Computed values

compound  system  theory  remark  ¹⁷O quadrupole coupling constant (C_Q) [MHz]  η (EFG)
amorphous InGaZnO4 of low density (5.53 g/cm³)  O atom (of a hydroxyl; neighbours Ga at 1.88 Å (which has 4 O), Zn at 2.09 Å (4 O), Zn at 2.12 Å (5 O); H at 0.976 Å; 0.98 Å from the defect) at interstitial H (charge +1; as a hydroxyl; nearest metals Ga at 2.3 Å, Zn at 2.6 Å, Zn at 2.7 Å, Ga at 2.9 Å and In at 3.1 Å)  LAK on r²SCAN geometries  such values missed their lab check; a learned potential made the glass  -6.24  0.65